Compound  Symmetry  Method  Remark  Formation energy [eV per atom]
PtCu2In  I-4m2  DFT (LDA)  -  -0.23
Sn3STe3Se2  P1  rVV10  -  -0.21
Ca4Cd4SiGe3  I4mm, no. 107  SevenNet-0 (machine-learned potential)  -  -0.45
NaLiBe2Sb2  P-3m1  r²SCAN+rVV10  doubtful: it includes the strain energy of another functional's geometry  -0.27
Al2TeS4  C2/m, no. 12  rev-vdW-DF2  -  -0.86
Ca2CuAuO4  P4/mmm, no. 123  LAK  doubtful: it includes the strain energy of another functional's geometry  -1.85
Sn3PO4F3  R3, no. 146  SevenNet-l3i5 (machine-learned potential)  -  -2.06
Zr4SbC2As  P-6m2, no. 187  DFT (PBEsol)  -  -0.99